Calculated properties

One impact of a neutral 35 eV Ar atom on clean Si(100) surface with the p(2×2) buckled-dimer reconstruction (launched straight down at a 0 K slab, toward a spot 0.1 Å from the highest Si atom, on a line 0.10 Å from a top Si and 1.82 Å from another Si 1.4 Å below the top) was studied in r2SCAN (remark: not checked against measurements; the slab is thin for this impact; not converged with the k-mesh; one trajectory, not a mean), where its energy of the relaxed post-impact slab and all outgoing species at rest, relative to the initial slab plus the isolated projectile equals 5.94 eV.